compound & system & theory & remark & mixing enthalpy ΔH_mix with respect to Ga2TeSe and Ga2TeS in the same 2D structure [meV atom⁻¹] \\
\hline
Ga6Te3Se2S & nanosheet & PET-OMat-S (machine-learned potential) & doubtful: the cell and its end members may not have kept one structure & -1.427 \\